Computed values

BEEF-vdW predicts that the neutral Sb vacancy (site 1 of 4) in Sb₈Se₃ [C2/m] (44-atom supercell) has a DOS near EF (about ±0.4 eV) of 0.240 states/eV per atom.
GGA-PBEsol predicts that the (010) face of scandium platinum selenide (Sc₆PtSe₅) [C2/m] (film thickness 5.7 Å) has an E_surf of 1.00 J/m^2.
AM05 predicts that cesium gallium phosphide (Cs₃GaP₂) [P2₁/c] (remark: doubtful: it includes the strain energy of another functional's geometry) has a formation enthalpy of -0.40 eV per atom.
r²SCAN predicts that Mo incorporated on the Ir sublattice in L10 NbIr (1-in-16 replacement) has an a of 2.878 Å, a lattice constant c of 3.856 Å, a mean dopant-site bond length (CN = 12) of 2.886 Å and a ΔV/V (per-atom volumes) of 0.788 %.
r²SCAN predicts that the neutral Zr vacancy (site 3 of 5) in zirconium indium nitride (Zr₄InN) [P2/m] (24-atom supercell) has an average outward relaxation of the first-neighbor shell around the defect of -0.011 Å and a greatest distance moved by any host atom of 0.125 Å.
PBEsol+D3(BJ) predicts that RbO₄Br [Pnma] (remark: doubtful: it includes the strain energy of another functional's geometry) has a formation enthalpy of -0.57 eV per atom.
GGA-PBEsol predicts that YNi₂Cu₄ intermetallic [I4/mmm] has a bulk modulus of 147 GPa.
r²SCAN predicts that the (110) face of Cs₂Ga₂As₂O [C2/m] (film thickness 7.6 Å) has an ionisation energy of 3.08 eV.
HISS gives a (001) film of Ni₂Al₅ intermetallic (about 10 Å thick, with gallium in place of the outermost aluminum) a vacuum work function of 4.65 eV.
r²SCAN gives potassium zinc indium chloride (KZnInCl₆) [C2] an average volume per atom of 27.8 Å³ per atom.
r2SCAN+rVV10 gives the (100) face of LaRh₂B₂N [I4/mmm] (film thickness 7.7 Å) (remark: doubtful) a DOS near EF (about ±0.2 eV) of 0.305 states/eV per atom.
r²SCAN predicts that Zr incorporated on the Sc sublattice in scandium nickel arsenide (ScNi₄As₂) [P4₂/mnm] (1-in-4 replacement) has a DOS near EF (about ±0.4 eV) of 0.702 states/eV per atom.
GGA-PBEsol predicts that Ag substituting for Ir (site 2 of 4) in La3Ir8In [Cm] (1 in 24) has a DOS near EF (about ±0.4 eV) of 0.859 states/eV per atom.
GGA-PBEsol gives Al incorporated on the Ge sublattice (next to 1 S and 2 Se) in Ge₇S₃SeTe₃ [P1] (1-in-14 replacement) an a of 3.954 Å, a lattice parameter b of 4.183 Å, a lattice constant c of 19.72 Å, a mean dopant-site bond length (CN = 3) of 2.414 Å and a ΔV/V (per-atom volumes) of -0.078 %.
GGA-PBEsol gives the neutral Se vacancy (site 2 of 3) in La₈Ge₃Se₅ [R-3m] (32-atom supercell, referenced to the pure elements) a defect formation energy of 4.94 eV.
MACE-MPA-0 (machine-learned potential) gives Cd incorporated on the Mg sublattice in Mg₂Y₃Al intermetallic [P-3m1] (1-in-12 replacement) a ΔE_sub of -0.49 eV.
r2SCAN+D3(BJ) gives Sb2S2Te [R3m] an average volume per atom of 26.7 Å³ per atom.
r²SCAN predicts that the (001) face of platinum germanide (Pt₅Ge₂) [C2/c] (film thickness 11.1 Å) has a vacuum work function of 4.82 eV.
r2SCAN+SOC gives a neutral Rh-on-Pd antisite in RhPd2Cu5 [I4/mmm] (32-atom cell) a DOS near EF (about ±0.4 eV) of 0.902 states/eV per atom.
r2SCAN+SOC predicts that Sc₃Cu₂Zn₃ intermetallic [P-62m] has a DOS near EF (about ±0.4 eV) of 0.739 states/eV per atom.
MS1 predicts that N incorporated on the C sublattice in LuB₂C [Pbam] (1-in-8 replacement) (remark: doubtful: it includes the strain energy of another functional's geometry) has a ΔE_sub of -0.63 eV.
HSE predicts that the (11-20) face of potassium lithium palladium chloride (KLiPdCl₆) [P312] (film thickness 6.3 Å) has a calculated smallest valence-to-conduction band gap at the same k-point of 3.279 eV.
GGA-PBEsol gives Hf incorporated on the Ti sublattice in Ti₂PtCuAl₂ intermetallic [P-6m2] (1-in-16 replacement) a DOS near EF (about ±0.4 eV) of 0.746 states/eV per atom.
SevenNet-0+D3(BJ) (machine-learned potential) predicts that LaH2I [R-3m] has a minimum optical phonon frequency ω_min at the Γ point (imaginary modes negative) of 27.22 cm-1.